DFT results

| Formula | Symmetry | Case | observed | Theory | Remark | Result |
|---|---|---|---|---|---|---|
| (101)-oriented tetragonal K₂MnCl₄Br₂ surface | No. 139 | d_slab = 17.0 Å | - | vdW-DF-C09 | - | maximum atom-resolved spin moment 2.947 μB |
| orthorhombic EuF₃ (europium fluoride) | No. 62 | (010) slab, d_slab = 10.5 Å | - | DFT (PBEsol) | - | maximum atom-resolved spin moment 5.981 μB |
| cubic Fe | No. 225 | - | Fe (γ (fcc)): ordered moment = 0.7 μB (for Fe, precipitates in fcc copper, 1.5-4.6 K, neutron diffraction) | HSE06 hybrid DFT | - | maximum atom-resolved spin moment 2.928 μB |
| monoclinic Gd2O3 | C2/m | - | - | DFT (PBEsol) | - | maximum atom-resolved spin moment 6.851 μB |
| orthorhombic Cr₂O₃ (chromium oxide) | No. 71 | (010) slab, d_slab = 5.8 Å | - | PBEsol+SOC | not the ground state | maximum atom-resolved spin moment 2.867 μB; largest magnitude of the atomic orbital moment μ_L 0.044 μB |
| trigonal TlCrVI₆ (thallium chromium vanadium iodide) | No. 149 | (11-20) slab, d_slab = 14.2 Å | - | DFT-LDA | - | maximum atom-resolved spin moment 3.491 μB |
| tetragonal Ti-Mn compound Ti₃Mn₂ | No. 123 | - | - | r2SCAN meta-GGA | doubtful | maximum atom-resolved spin moment 2.200 μB |
| SrSnO3 | Imma | W substituting for Sn, 1 in 6 | - | B3LYP | doubtful: differences from other cells or methods may come from unequal k-meshes, smearings or other settings | maximum atom-resolved spin moment 1.063 μB |
| UV2O6 | P-31m | - | - | PBEsol+SOC | - | maximum atom-resolved spin moment 1.287 μB; largest magnitude of the atomic orbital moment μ_L 1.373 μB |
| cubic NaMoF₆ (sodium molybdenum fluoride) | No. 225 | (001) slab, d_slab = 8.3 Å | - | HSE06 hybrid DFT | - | maximum atom-resolved spin moment 0.853 μB |
| orthorhombic K₂AuCoO₄ (potassium gold cobalt oxide) | No. 38 | (010) slab, d_slab = 4.4 Å | - | r2SCAN meta-GGA | - | maximum atom-resolved spin moment 1.619 μB |
| Cs₂NaTiCl₆ (cesium sodium titanium chloride) | - | (110) film, ≈11 Å thick, Cl → I substitution at the outermost Cl sites | - | r2SCAN meta-GGA | - | maximum atom-resolved spin moment 0.903 μB |